Simulation summary

[DFT-r2SCAN] Hf16N in P-3m1, trigonal, NM calculation: enthalpy of formation = -0.3 eV per atom
[DFT-HSE06] Ca2LaFe2GaO8 in Pmc21: enthalpy of formation = -2.5 eV per atom
[r²SCAN+rVV10] Cs4ZrTe4 in P42/nmc, tetragonal: enthalpy of formation = -1.3 eV per atom
[r²SCAN+rVV10] KHoTe4 in P4/nbm: enthalpy of formation = -1.1 eV per atom
[r²SCAN+rVV10] Sc3MgIn in I4mm, tetragonal: enthalpy of formation = -0.3 eV per atom
[r²SCAN+rVV10] Bi4GeTe7 in P-3m1, trigonal: enthalpy of formation = -0.2 eV per atom [measured: formation enthalpy = -231.7 kJ/mol (298 K, EMF)]
[DFT-r2SCAN] Fe7Ga3 in C2/m, monoclinic: enthalpy of formation = -0.1 eV per atom
[DFT-r2SCAN] CuAu-ordered Ga2AsP in P-4m2, tetragonal: enthalpy of formation = -0.5 eV per atom
[DFT-r2SCAN] PtTl in P63/mmc, hexagonal: enthalpy of formation = -0.2 eV per atom
[DFT-r2SCAN] Cu2CdSiSe3S in Pmn21: enthalpy of formation = -0.5 eV per atom
[DFT-r2SCAN] Mg3Zn11 in P-6m2, hexagonal: enthalpy of formation = 0.0 eV per atom
[r²SCAN+U] Ba(VO)2(AsO4)2 in P21/c, monoclinic: enthalpy of formation = -2.2 eV per atom
[DFT-PBEsol] HfVGe in P4/nmm: enthalpy of formation = -0.7 eV per atom
[DFT-PBEsol] NbBO4 in I41/amd: enthalpy of formation = -2.7 eV per atom
[DFT-r2SCAN] SrRh2SnSb in P4/nmm, tetragonal: enthalpy of formation = -0.7 eV per atom
[DFT-r2SCAN] Cu63Sb in Fm-3m: enthalpy of formation = 0.0 eV per atom
[r²SCAN+rVV10] Y5AsTe4 in R-3m, rhombohedral: enthalpy of formation = -1.6 eV per atom
[DFT-r2SCAN] NaAsS2 in R-3, rhombohedral: enthalpy of formation = -0.7 eV per atom
[DFT-r2SCAN] Mn3Ru13 in Amm2: enthalpy of formation = 0.1 eV per atom
[DFT-r2SCAN] Ti3MoC3 in Cmcm: enthalpy of formation = -0.8 eV per atom
[DFT-r2SCAN] CaHf27Zr26N54 in P-1, triclinic: enthalpy of formation = -1.9 eV per atom
[DFT-r2SCAN] Zr2Ag in I4/mmm: enthalpy of formation = -0.1 eV per atom
[r²SCAN+rVV10] Si2BAs in R3m, rhombohedral: enthalpy of formation = 0.1 eV per atom
[DFT-r2SCAN] Na4NpSe5 in I4/m, tetragonal: enthalpy of formation = -1.3 eV per atom
[optB86b-vdW] tetradymite-type Bi2Te2Se: enthalpy of formation = -0.3 eV per atom [measured: formation enthalpy = -112 kJ/mol]
[HSE06+D3] Li2ZnSnS4 in I-42m, tetragonal: enthalpy of formation = -1.1 eV per atom
[r²SCAN+rVV10] Hf3Se in Cmcm: enthalpy of formation = -0.7 eV per atom
[DFT-r2SCAN] Sr3Sn2O7 in Cmc21, orthorhombic: enthalpy of formation = -2.6 eV per atom
[r²SCAN+rVV10] ZnTiNb2O8 in C2/c, monoclinic: enthalpy of formation = -2.9 eV per atom
[r²SCAN+D4] Bi2Sb2S3 in R-3m, rhombohedral, NM calculation: enthalpy of formation = -0.3 eV per atom
[DFT-HSE06] CdAu2SiO4 in I-4, tetragonal: enthalpy of formation = -1.0 eV per atom
[r²SCAN+rVV10] KInO2 in R-3m, rhombohedral: enthalpy of formation = -1.9 eV per atom